Simulation summary

| Formula | Symmetry | Method | Result |
|---|---|---|---|
| TlCuMnO2 | Ima2 | r²SCAN | density 7.62 g/cc; E_hull (compound itself excluded from the hull) 178 meV atom⁻¹; cohesive energy (E_coh) 4.05 eV/atom |
| La-Co-Ga compound LaCoGa | P4/nmm | r²SCAN | density 6.84 g/cc; cohesive energy (E_coh) 4.24 eV/atom; DOS at the Fermi level 0.669 per eV per atom |